Computed values

Rb2Pb(OH)6 (space group R-3) by DFT (r2SCAN) → unsigned quadrupole coupling constant (QCC) of H 0.256 MHz, highest H NQR frequency 0.195 MHz